DFT results

PBEsol, from the optical spectrum gives MgHf2N3 (space group R3m) (wavelength: 633, thickness: 10) a free-carrier plasma energy of 4.11 eV. DD-RSH-CAM with spin-orbit coupling gives Li₆Mg₅In₄Cl₂₀ (space group I4/mmm) a calculated electronic band gap of 5.63 eV. DFT (r2SCAN) gives Ba₂MgCl₆ (space group Fm3̄m) a volume of 25.6 Å^3/atom. r²SCAN+rVV10 gives La₃ScBi₂Sb₃ (space group P6₃/mcm) a magnetization M of 0.00 Bohr magnetons per atom.